Simulation summary

1. clean InAs(110) surface, reaction PH2C(CH3)3(g) → PHC(CH3)3* + H* (dissociative adsorption; PHC(CH3)3 goes to the In atom and H to the As atom) at two bonded surface atoms (bare In and bare As), 1.57 nm² cell: r2SCAN+rVV10 Bader charge of the reacting As atom at the transition state -0.65 e, Bader charge of the reacting In atom at the transition state 0.80 e, Bader charge of the reacting P atom at the transition state 0.68 e, Bader charge of the reacting H atom at the transition state -0.01 e